[the study of doping limits (r2SCAN, against HSE06's band edges)] Tl2ZrO3 (space group Pnma): p-type Fermi-level pinning energy above the valence-band maximum = 0.67 eV, n-type pinning energy below the CBM = 0.40 eV, doping limit (lesser of n-type and p-type) = 0.40 eV
[r2SCAN meta-GGA] Dy2SiO5 (space group C2/c): K0 = 117 GPa
[r2SCAN+rVV10] ThZnAsN (space group R-3m): calculated density = 8.46 g cm⁻³, energy relative to competing phases = 8 meV per atom, cohesion energy = 5.31 eV/atom
[r2SCAN meta-GGA] YCo2Si4 (space group R-3m): volume = 14.4 Å^3/atom
[r2SCAN meta-GGA] Zr4O2N3 (space group R-3m): K0 = 165 GPa
[GGA-PBEsol] Ni2TaSi(10-10) slab (space group P63/mmc), spin-paired calculation: vacuum work function = 5.15 eV
[r2SCAN+U] Mg4NiO5 (space group Fdd2) (remark: the magnetic order is undecided): maximum atomic magnetic moment μ_max = 1.67 Bohr magnetons, lowest energy among non-FM spin configurations, referenced to FM = -1 meV per magnetic atom
[r2SCAN+rVV10] K3VS4 (space group Pnma): heat of formation = -1.40 eV/atom
[the study of a defect (r2SCAN+rVV10, against HSE06's band edges)] LuCuI4 (space group Pc), Te dopant on an I site: mid-gap defect formation energy in the most favourable chemical-potential limit = 0.65 eV
[r2SCAN, against HSE06's band edges] α-gallium(III) oxide (space group R-3c), H at an interstitial site: E_f(H_i⁺) at the VBM referenced to H2(g) = -1.76 eV
[r2SCAN meta-GGA] V2Fe3Co4Pd9(109) slab (space group P4/mmm): surface energy σ = 2.02 J m-2
[r2SCAN meta-GGA] Al7Ta16NbO48 (space group Cm): heat of formation = -3.04 eV/atom
[r2SCAN meta-GGA] ZnTa2O6 (zinc tantalate) (space group P-31m), neutral vacant O site, O-rich chemical potentials: defect formation enthalpy ΔHf = 6.26 eV
[r2SCAN meta-GGA] Ta2FeOsAl2 (space group P4/mmm): shear modulus G = 85 GPa, elastic modulus = 222 GPa
[r2SCAN meta-GGA] Hg3Bi (space group P4/mmm): volume = 29.8 Å^3/atom
[r2SCAN meta-GGA] NbMo6S8 (space group P-1): heat of formation = -0.81 eV/atom